First-principles data

Crystal  Functional  Result
R-3m Bi(01-12) on Fm-3m RbI(100)  r2SCAN+rVV10  shortest interatomic distance across the interface 3.72 Å; interfacial dipole 0.403 eV
TiO2(112) (I41/amd) deposited on ZrGeTe4(010) (Cmc21)  r2SCAN+rVV10  work of separation (WoS) 0.194 J m⁻²; shortest interatomic distance across the interface 3.06 Å; interfacial dipole 0.723 eV